Simulation summary

the reaction CH3CHCH* → CH3CCH* + H* on Cu(111) | rev-vdW-DF2 (remark: not checked against measurements) | surface reaction energy ΔE, each adsorbate in its own cell: 0.10 eV
amorphous HfO2 with 6.7 OH per 100 Å² of surface, reaction O-H* + HfCl4 → O-HfCl3* + HCl at a full inhibitor layer of pyrrole (bound by pyrrole + OH* → C4H4N* + H2O; 3.3 per nm²), 1.19 nm² surface unit cell | r2SCAN+rVV10 (remark: not checked against measurements; one patch of a glass that a learned potential made) | reaction energy from the separated reactants to the separated products: -0.24 eV
pristine W(110) surface, reaction Cl* + H* → HCl (ligand's removal by adsorbed hydrogen; following HCl → Cl* + H*), surface cell area 1.13 nm² | r2SCAN+rVV10 (remark: not checked against measurements) | reaction energy with products at infinite separation: 3.04 eV | reaction energy with products still adsorbed: 2.61 eV | desorption energy of the gaseous product: 0.43 eV
clean, fully strained Si0.5Ge0.5(001)-2×1, lattice-matched in plane to Si (strain −2.0%), reaction B (adatom) + Si (top layer) → B (top layer) + Si (adatom) (an adatom's exchange into the top layer), surface cell area 2.36 nm² | RPBE//r2SCAN+rVV10 (remark: not checked against measurements; one random arrangement of the alloy) | energy of the products relative to the reactants: -0.50 eV | ΔE_rxn, product at the best site found: -0.67 eV
amorphous SiO2 with 4.1 OH per 100 Å² of surface, reaction O-H* + Ti(NMe2)4 → O-Ti(NMe2)3* + HNMe2 (Ti(NMe2)4 = tetrakis(dimethylamido)titanium) at a full inhibitor layer of acetic acid (bound by AcOH + OH* → C2H3O2* + H2O; 3.4 per nm²), 1.45 nm² surface unit cell | HSE06-D3(BJ)//r2SCAN+rVV10 (remark: not checked against measurements; one patch of a glass that a learned potential made; the slab has a lower form) | adsorbed-product state energy with respect to the isolated reactants: -0.27 eV | reaction energy from the separated reactants to the separated products: -0.37 eV
*CHCHCHCHCHO + *O → *CHCHCHCHCO + *OH on Rh(111) | RPBE//rev-vdW-DF2 (remark: not checked against measurements) | surface reaction energy ΔE, each adsorbate in its own cell: -0.16 eV
elementary step CH3CH(CH3)O* + * → CH3C(CH3)O* + H* on Ru(0001) | RPBE//rev-vdW-DF2 (remark: not checked against measurements) | surface reaction energy ΔE, each adsorbate in its own cell: 0.39 eV
loss of one F atom from adsorbed SiF3CH3 to the surface, forming SiF2CH3* and F*, on Si-terminated NbSi2(10-12) | rev-vdW-DF2 (remark: not checked against measurements) | surface reaction energy ΔE, each adsorbate in its own cell: -0.05 eV
otherwise clean Si(001)-2×1, with one Ga atom as the first atom's partner in its dimer, reaction H* + H* → H2(g) (recombinative desorption) at neighbouring atoms of two dimers in one row (Si-H and Si-H), 2.36 nm² cell | r2SCAN+rVV10 (remark: not checked against measurements; a bare dimer is flat rather than buckled in some state) | reaction energy with products at infinite separation: 2.09 eV | reaction energy with products still adsorbed: 2.15 eV
PSG with a cation fraction P/(P + Si) of 1/9 (model Si32P4O74), reaction P=O + NH3 → P(NH2)-OH of one molecule with one P=O bond, on average for 3 bonds taken as representative | PBE0-D3(BJ) on r2SCAN+rVV10 geometries (remark: the same calculation in r2SCAN+rVV10 missed its lab check on reaction energies; the glass is a bond-switching model) | ΔE_rxn (vs. free molecule + empty glass, negative = favourable): 0.61 eV
amorphous Si3N4, surface groups: 4.3 NH2/nm² + 4.3 NH/nm², reaction N-H* + SiMe(NMe2)3 → N-SiMe(NMe2)2* + HNMe2 (SiMe(NMe2)3 = tris(dimethylamino)(methyl)silane), 1.16 nm² surface unit cell | r2SCAN+rVV10 (remark: not checked against measurements; its edge-sharing tetrahedra may be unusually reactive; one patch of a glass that a learned potential made; the slab has a lower form) | adsorbed-product state energy with respect to the isolated reactants: -1.05 eV | reaction energy from the separated reactants to the separated products: -0.58 eV | desorption energy of the gaseous by-product: 0.47 eV
decomposition Al(CH3)F* → Al(CH3)* + F* over Al-terminated γ-TiAl(110) | rev-vdW-DF2 (remark: this method puts whole depositions too far uphill) | surface reaction energy ΔE, each adsorbate in its own cell: 0.30 eV